First-principles data

| formula | system | method | remark | net spin magnetisation per cell [Bohr magnetons] | maximum site-projected spin moment [Bohr magnetons] |
|---|---|---|---|---|---|
| cubic NiO | bromine substituting for oxygen (Br_{O}), 1-in-16 replacement | DFT-r2SCAN | not the ground state | 31 | 1.702 |